auricupride (AuCu$_3$), (111) surface plane, film thickness 4.3 Å | PBE (remark: doubtful: it includes the strain energy of another functional's geometry) | E$_{surf}$: 1.02 J/m²